Compound  Case  Method  Remark  Result
formation of one gas-phase V$_2$F$_{10}$ molecule from 2 formula units of solid VF$_5$  chain structure, space group Pnma, 8 formula units per primitive cell  PBE0-D4//rev-vdW-DF2  the same calculation in rev-vdW-DF2 missed its lab check on differences between like compounds  vibrationless sublimation energy Δ$_{sub}$E at 0 K 62.4 kJ mol⁻¹; approximate solid-to-gas enthalpy change at 298 K (static energy change − 2RT) 57.5 kJ mol⁻¹
solid C8H18Br4Si2 (SMILES CC(C)(C)[Si](Br)(Br)[Si](Br)(Br)C(C)(C)C)  molecular crystal, space group P-1, 1 formula unit per primitive cell  rev-vdW-DF2  this method missed its lab check on differences between like compounds; this functional's sublimation energies depend on the pseudopotentials  vibrationless sublimation energy Δ$_{sub}$E at 0 K 109.0 kJ mol⁻¹; latent heat of sublimation at 298 K 105.1 kJ mol⁻¹; cohesive energy of the crystal relative to unrelaxed molecules 110.0 kJ mol⁻¹; molecular relaxation energy (gas-phase minimum minus isolated molecule at its crystal geometry) -1.1 kJ mol⁻¹
solid Al(C7H9O2)3 (C7H9O2 has SMILES CC(=O)C1=C([O-])CCC1)  molecular solid, P21/c, 4 f.u. per primitive cell  PBE0-D4//rev-vdW-DF2  the same calculation in rev-vdW-DF2 missed its lab check on differences between like compounds  vibrationless sublimation energy Δ$_{sub}$E at 0 K 163.8 kJ mol⁻¹; approximate solid-to-gas enthalpy change at 298 K (static energy change − 2RT) 158.8 kJ mol⁻¹; D4 dispersion contribution to the static sublimation energy 178.5 kJ mol⁻¹
sublimation Cu2(iPr-guan)2(s) → Cu2(iPr-guan)2(g)  molecular lattice, space group C2221, primitive-cell Z = 2  PBE0-D4//rev-vdW-DF2  the same calculation in rev-vdW-DF2 missed its lab check on differences between like compounds  vibrationless sublimation energy Δ$_{sub}$E at 0 K 112.5 kJ mol⁻¹; latent heat of sublimation at 298 K 109.0 kJ mol⁻¹; D4 dispersion contribution to the static sublimation energy 135.3 kJ mol⁻¹
solid Al(C13H35N3Si3)Cl (C13H35N3Si3 has SMILES C[Si](C)(C)[N-]CCN(CC[N-][Si](C)(C)C)[Si](C)(C)C)  molecular solid, P21/c, 4 f.u. per primitive cell  r²SCAN+rVV10//rev-vdW-DF2  the same calculation in rev-vdW-DF2 missed its lab check on differences between like compounds  vibrationless sublimation energy Δ$_{sub}$E at 0 K 133.2 kJ mol⁻¹; approximate solid-to-gas enthalpy change at 298 K (static energy change − 2RT) 128.2 kJ mol⁻¹
solid In(C11H24N3)3 (C11H24N3 has SMILES CCN(CC)C(=NC(C)C)[N-]C(C)C)  molecular solid, C2/c, 2 f.u. per primitive cell  PBE0-D4//rev-vdW-DF2  the same calculation in rev-vdW-DF2 missed its lab check on differences between like compounds  vibrationless sublimation energy Δ$_{sub}$E at 0 K 131.3 kJ mol⁻¹; approximate solid-to-gas enthalpy change at 298 K (static energy change − 2RT) 126.3 kJ mol⁻¹; D4 dispersion contribution to the static sublimation energy 165.0 kJ mol⁻¹
the sublimation 1/3 Sn3(Me)6S3(s) → SnC2H6S(g)  molecular crystal, space group P21/c, 8 formula units per primitive cell  r²SCAN+rVV10//rev-vdW-DF2  the same calculation in rev-vdW-DF2 missed its lab check on differences between like compounds  vibrationless sublimation energy Δ$_{sub}$E at 0 K 223.4 kJ mol⁻¹; approximate solid-to-gas enthalpy change at 298 K (static energy change − 2RT) 218.5 kJ mol⁻¹
solid Ga(C5H10NOS)(Et)2 (C5H10NOS has SMILES CCN(CC)C(=O)[S-])  molecular crystal, space group P21/c, Z = 4 in the primitive cell, hypothetical structure based on the In analogue  r²SCAN-D4//rev-vdW-DF2  the same calculation in rev-vdW-DF2 missed its lab check on differences between like compounds  vibrationless sublimation energy Δ$_{sub}$E at 0 K 100.2 kJ mol⁻¹; approximate solid-to-gas enthalpy change at 298 K (static energy change − 2RT) 95.2 kJ mol⁻¹; D4 dispersion contribution to the static sublimation energy 64.8 kJ mol⁻¹
sublimation 1/3 Cu3(C5ClF6N2)3(s) → CuC5ClF6N2(g) (C5ClF6N2 has SMILES FC(F)(F)c1n[n-]c(C(F)(F)F)c1Cl)  molecular crystal, P-1, Z = 2 (primitive cell), ordered model of the disordered structure  r²SCAN-D4//rev-vdW-DF2  the same calculation in rev-vdW-DF2 missed its lab check on differences between like compounds  vibrationless sublimation energy Δ$_{sub}$E at 0 K 318.4 kJ mol⁻¹; approximate solid-to-gas enthalpy change at 298 K (static energy change − 2RT) 313.5 kJ mol⁻¹
solid Ru(C12H21O)(C5Me5) (C12H21O has SMILES C=C(C=C([O-])C(C)(C)C)C(C)(C)C)  molecular crystal, space group P212121, 4 formula units per primitive cell  r²SCAN+rVV10//rev-vdW-DF2  the same calculation in rev-vdW-DF2 missed its lab check on differences between like compounds  vibrationless sublimation energy Δ$_{sub}$E at 0 K 129.0 kJ mol⁻¹; approximate solid-to-gas enthalpy change at 298 K (static energy change − 2RT) 124.1 kJ mol⁻¹
Ga$_2$Cl$_4$H$_2$ sublimation  molecular solid, C2/c, 2 f.u. per primitive cell  PBE0-D4//rev-vdW-DF2  the same calculation in rev-vdW-DF2 missed its lab check on differences between like compounds  vibrationless sublimation energy Δ$_{sub}$E at 0 K 97.9 kJ mol⁻¹; latent heat of sublimation at 298 K 92.8 kJ mol⁻¹; D4 dispersion contribution to the static sublimation energy 89.2 kJ mol⁻¹
solid Ga(C7H9N)Cl2H (C7H9N has SMILES Cc1cncc(C)c1)  molecular crystal, space group P21/c, 4 formula units per primitive cell  PBE0-D4//rev-vdW-DF2  the same calculation in rev-vdW-DF2 missed its lab check on differences between like compounds  vibrationless sublimation energy Δ$_{sub}$E at 0 K 122.4 kJ mol⁻¹; latent heat of sublimation at 298 K 116.0 kJ mol⁻¹; D4 dispersion contribution to the static sublimation energy 101.4 kJ mol⁻¹
the sublimation 1/2 Ti2(C10H15N)2(NMe2)4(s) → TiC14H27N3(g) (C10H15N has SMILES [N-2]C12CC3CC(CC(C3)C1)C2)  molecular crystal, space group P21/c, 2 formula units per primitive cell  PBE0-D4//rev-vdW-DF2  the same calculation in rev-vdW-DF2 missed its lab check on differences between like compounds  vibrationless sublimation energy Δ$_{sub}$E at 0 K 278.7 kJ mol⁻¹; approximate solid-to-gas enthalpy change at 298 K (static energy change − 2RT) 273.8 kJ mol⁻¹
sublimation In2(C7H17N2O)2(Me)4(s) → In2(C7H17N2O)2(Me)4(g) (C7H17N2O has SMILES CN(C)CC([O-])CN(C)C)  molecular crystal, space group P-1, 1 formula unit per primitive cell, an ordered model of a disordered crystal  r²SCAN-D4//rev-vdW-DF2  the same calculation in rev-vdW-DF2 missed its lab check on differences between like compounds  vibrationless sublimation energy Δ$_{sub}$E at 0 K 128.1 kJ mol⁻¹; latent heat of sublimation at 298 K 125.9 kJ mol⁻¹; D4 dispersion contribution to the static sublimation energy 90.0 kJ mol⁻¹
solid Hf(C5H4Me)2Cl2  molecular crystal, space group Pnma, 4 formula units per primitive cell  rev-vdW-DF2  this method missed its lab check on differences between like compounds; this functional's sublimation energies depend on the pseudopotentials  vibrationless sublimation energy Δ$_{sub}$E at 0 K 122.7 kJ mol⁻¹; latent heat of sublimation at 298 K 117.5 kJ mol⁻¹; cohesive energy of the crystal relative to unrelaxed molecules 126.4 kJ mol⁻¹; molecular relaxation energy (gas-phase minimum minus isolated molecule at its crystal geometry) -3.7 kJ mol⁻¹
solid Hf(hmds)2Cl2  molecular crystal, space group P212121, 4 formula units per primitive cell, hypothetical packing copied from the Ti analogue  r²SCAN-D4//rev-vdW-DF2  the same calculation in rev-vdW-DF2 missed its lab check on differences between like compounds; the real compound may be bridged, and far less volatile  vibrationless sublimation energy Δ$_{sub}$E at 0 K 100.6 kJ mol⁻¹; approximate solid-to-gas enthalpy change at 298 K (static energy change − 2RT) 95.6 kJ mol⁻¹; D4 dispersion contribution to the static sublimation energy 75.9 kJ mol⁻¹
solid Ta(NtBu)(NMe2)3  molecular crystal, space group R-3, 2 formula units per primitive cell, hypothetical packing copied from the Nb analogue, an ordered model of a disordered crystal  PBE0-D4//rev-vdW-DF2  the same calculation in rev-vdW-DF2 missed its lab check on differences between like compounds  vibrationless sublimation energy Δ$_{sub}$E at 0 K 84.9 kJ mol⁻¹; latent heat of sublimation at 298 K 80.2 kJ mol⁻¹; D4 dispersion contribution to the static sublimation energy 94.2 kJ mol⁻¹
the sublimation Al6(C3H7N)6H6(s) → Al6(C3H7N)6H6(g) (C3H7N has SMILES CC(C)[N-2])  molecular crystal, space group P-1, 4 formula units per primitive cell  r²SCAN+rVV10//rev-vdW-DF2  the same calculation in rev-vdW-DF2 missed its lab check on differences between like compounds  vibrationless sublimation energy Δ$_{sub}$E at 0 K 147.8 kJ mol⁻¹; approximate solid-to-gas enthalpy change at 298 K (static energy change − 2RT) 142.8 kJ mol⁻¹
solid Co(C13H15)2 (C13H15 has SMILES CC(C)(C)[c-]1ccc2ccccc21)  molecular solid, P21/c, 2 f.u. per primitive cell  PBE0-D4//rev-vdW-DF2  the same calculation in rev-vdW-DF2 missed its lab check on differences between like compounds  vibrationless sublimation energy Δ$_{sub}$E at 0 K 120.5 kJ mol⁻¹; approximate solid-to-gas enthalpy change at 298 K (static energy change − 2RT) 115.6 kJ mol⁻¹; D4 dispersion contribution to the static sublimation energy 139.8 kJ mol⁻¹
C$_{18}$H$_{40}$Cl$_2$N$_2$Si$_4$(s)  molecular solid, P21/c, 2 f.u. per primitive cell  r²SCAN+rVV10//rev-vdW-DF2  the same calculation in rev-vdW-DF2 missed its lab check on differences between like compounds  vibrationless sublimation energy Δ$_{sub}$E at 0 K 137.6 kJ mol⁻¹; approximate solid-to-gas enthalpy change at 298 K (static energy change − 2RT) 132.6 kJ mol⁻¹
the sublimation 1/2 Li2(hmds)2(C4H10O)2(s) → LiC10H28NOSi2(g) (C4H10O has SMILES CCOCC)  molecular crystal, space group P-4n2, 2 formula units per primitive cell  r²SCAN-D4//rev-vdW-DF2  the same calculation in rev-vdW-DF2 missed its lab check on differences between like compounds  vibrationless sublimation energy Δ$_{sub}$E at 0 K 148.9 kJ mol⁻¹; approximate solid-to-gas enthalpy change at 298 K (static energy change − 2RT) 143.9 kJ mol⁻¹
solid Ga(C2H6Se)Cl3 (C2H6Se has SMILES C[Se]C)  molecular crystal, space group Pbcm, 4 formula units per primitive cell  rev-vdW-DF2  this method missed its lab check on differences between like compounds; this functional's sublimation energies depend on the pseudopotentials  vibrationless sublimation energy Δ$_{sub}$E at 0 K 103.0 kJ mol⁻¹; latent heat of sublimation at 298 K 97.5 kJ mol⁻¹; cohesive energy of the crystal relative to unrelaxed molecules 123.0 kJ mol⁻¹; molecular relaxation energy (gas-phase minimum minus isolated molecule at its crystal geometry) -19.9 kJ mol⁻¹
sublimation 1/2 Zn2(C9H18NS2)4(s) → ZnC18H36N2S4(g) (C9H18NS2 has SMILES CCCCN(CCCC)C(=S)[S-])  molecular crystal, P21/c, Z = 4 (primitive cell), ordered model of the disordered structure  PBE0-D4//rev-vdW-DF2  the same calculation in rev-vdW-DF2 missed its lab check on differences between like compounds  vibrationless sublimation energy Δ$_{sub}$E at 0 K 171.5 kJ mol⁻¹; approximate solid-to-gas enthalpy change at 298 K (static energy change − 2RT) 166.5 kJ mol⁻¹
sublimation 1/2 Cu2(C10H21N2O)2(s) → CuC10H21N2O(g) (C10H21N2O has SMILES CC(C)N=C([N-]C(C)C)OC(C)C)  molecular crystal, P21/c, Z = 4 (primitive cell), ordered model of the disordered structure  r²SCAN+rVV10//rev-vdW-DF2  the same calculation in rev-vdW-DF2 missed its lab check on differences between like compounds  vibrationless sublimation energy Δ$_{sub}$E at 0 K 326.5 kJ mol⁻¹; approximate solid-to-gas enthalpy change at 298 K (static energy change − 2RT) 321.5 kJ mol⁻¹
the sublimation Ga2(mmp)2(Me)4(s) → Ga2(mmp)2(Me)4(g)  molecular crystal, space group P21/c, 2 formula units per primitive cell, hypothetical packing copied from the In analogue  PBE0-D4//rev-vdW-DF2  the same calculation in rev-vdW-DF2 missed its lab check on differences between like compounds  vibrationless sublimation energy Δ$_{sub}$E at 0 K 105.4 kJ mol⁻¹; latent heat of sublimation at 298 K 100.5 kJ mol⁻¹; D4 dispersion contribution to the static sublimation energy 120.3 kJ mol⁻¹
solid C8H5F15Si (SMILES CC[Si](C(F)(F)C(F)(F)F)(C(F)(F)C(F)(F)F)C(F)(F)C(F)(F)F)  molecular lattice, space group P212121, primitive-cell Z = 4  rev-vdW-DF2  this method missed its lab check on differences between like compounds; this functional's sublimation energies depend on the pseudopotentials  vibrationless sublimation energy Δ$_{sub}$E at 0 K 75.9 kJ mol⁻¹; approximate solid-to-gas enthalpy change at 298 K (static energy change − 2RT) 71.0 kJ mol⁻¹; cohesive energy of the crystal relative to unrelaxed molecules 79.3 kJ mol⁻¹; molecular relaxation energy (gas-phase minimum minus isolated molecule at its crystal geometry) -3.4 kJ mol⁻¹
solid Fe(tmeda)(hfac)2  molecular solid, C2/c, 2 f.u. per primitive cell  r²SCAN+rVV10//rev-vdW-DF2  the same calculation in rev-vdW-DF2 missed its lab check on differences between like compounds  vibrationless sublimation energy Δ$_{sub}$E at 0 K 146.6 kJ mol⁻¹; approximate solid-to-gas enthalpy change at 298 K (static energy change − 2RT) 141.6 kJ mol⁻¹
WSF$_4$ sublimation  chain structure, space group Pca21, 8 formula units per primitive cell  PBE0-D4//rev-vdW-DF2  the same calculation in rev-vdW-DF2 missed its lab check on differences between like compounds  vibrationless sublimation energy Δ$_{sub}$E at 0 K 76.9 kJ mol⁻¹; latent heat of sublimation at 298 K 72.3 kJ mol⁻¹; D4 dispersion contribution to the static sublimation energy 55.6 kJ mol⁻¹
solid Ga(C11H22N3Si2)(Me)2 (C11H22N3Si2 has SMILES C[Si](C)(C)[N-]c1cccc(N[Si](C)(C)C)n1)  molecular crystal, space group P21/c, 4 formula units per primitive cell, hypothetical packing copied from the Al analogue  PBE0-D4//rev-vdW-DF2  the same calculation in rev-vdW-DF2 missed its lab check on differences between like compounds  vibrationless sublimation energy Δ$_{sub}$E at 0 K 112.7 kJ mol⁻¹; approximate solid-to-gas enthalpy change at 298 K (static energy change − 2RT) 107.8 kJ mol⁻¹; D4 dispersion contribution to the static sublimation energy 124.8 kJ mol⁻¹
sublimation Cu2(C10H17N2)2(s) → Cu2(C10H17N2)2(g) (C10H17N2 has SMILES CC1(C)CC2CC(C)(C)[N-]C2=N1)  4-formula-unit primitive cell of the Pbca molecular solid  PBE0-D4//rev-vdW-DF2  the same calculation in rev-vdW-DF2 missed its lab check on differences between like compounds  vibrationless sublimation energy Δ$_{sub}$E at 0 K 137.5 kJ mol⁻¹; latent heat of sublimation at 298 K 135.0 kJ mol⁻¹; D4 dispersion contribution to the static sublimation energy 149.3 kJ mol⁻¹
sublimation 1/2 Ga2(C4H7O2)2(Et)4(s) → GaC8H17O2(g) (C4H7O2 has SMILES CC(=O)C(C)[O-])  molecular crystal, P-1, Z = 2 per primitive cell, hypothetical packing taken from the Al analogue, ordered model of a disordered structure  r²SCAN-D4//rev-vdW-DF2  the same calculation in rev-vdW-DF2 missed its lab check on differences between like compounds  vibrationless sublimation energy Δ$_{sub}$E at 0 K 118.1 kJ mol⁻¹; approximate solid-to-gas enthalpy change at 298 K (static energy change − 2RT) 113.2 kJ mol⁻¹
solid Zn(C14H24N)(Et) (C14H24N has SMILES Cc1c(C)c(C)[c-](CCCN(C)C)c1C)  molecular crystal, space group Pna21, 4 formula units per primitive cell  PBE0-D4//rev-vdW-DF2  the same calculation in rev-vdW-DF2 missed its lab check on differences between like compounds; the molecule's bonding changes as it leaves the crystal  vibrationless sublimation energy Δ$_{sub}$E at 0 K 102.3 kJ mol⁻¹; approximate solid-to-gas enthalpy change at 298 K (static energy change − 2RT) 97.4 kJ mol⁻¹; D4 dispersion contribution to the static sublimation energy 105.0 kJ mol⁻¹